{"compound": "CaCuO₃Sr", "space_group": "#12", "method": "r2SCAN+U", "computed E_g^dir [eV]": 1.85}
{"compound": "TaNb14Fe", "space_group": "P4/mmm", "method": "r2SCAN", "nearest-neighbour Nb–Fe distance [angstrom]": 2.81, "d_NN(Nb–Nb) [angstrom]": 2.83, "nearest-neighbour Ta–Nb distance [angstrom]": 2.85}
{"compound": "AgAuLaY", "space_group": "#216", "method": "r2SCAN", "nearest-neighbour La–Ag distance [angstrom]": 3.21, "nearest-neighbour La–Au distance [angstrom]": 3.21, "nearest-neighbour Y–Ag distance [angstrom]": 3.21}
{"compound": "Ir₂MnNi₆", "space_group": "#2", "method": "r2SCAN", "elastic modulus c45 [GPa]": -27.9, "elastic modulus c46 [GPa]": -5.2, "elastic modulus c56 [GPa]": 11.0}
{"compound": "AsClHg₃S₄", "space_group": "#186", "method": "r2SCAN", "computed volumetric deformation potential of the energy gap [eV]": 1.54, "computed dE_g^dir/d ln V [eV]": 0.29}
{"compound": "Al₂CMnTa₃", "space_group": "#227", "method": "r2SCAN", "volume dependence of the magnetic moment, ∂ln m/∂ln V": 1.80, "hydrostatic bulk modulus [GPa]": 200}
{"compound": "Cu₃Se₄Zr", "space_group": "#215", "method": "r2SCAN", "remark": "metallic, and in good metals electrons carry most of the heat", "bulk/shear modulus ratio": 2.01, "longitudinal speed of sound [km/s]": 3.19, "S-wave velocity V_S [km/s]": 1.74, "Debye-averaged speed of sound [km/s]": 1.94, "Debye temperature T_D [K]": 203, "minimum lattice contribution to the thermal conductivity [W/m-K]": 0.46}
{"compound": "CrNa₃O₆Y₂", "space_group": "#12", "method": "r2SCAN+U", "average volume of sodium atoms by Bader partitioning [Å3]": 8.2, "average volume of yttrium atoms by Bader partitioning [Å3]": 12.3, "average volume of chromium atoms by Bader partitioning [Å3]": 8.4, "average volume of oxygen atoms by Bader partitioning [Å3]": 15.6}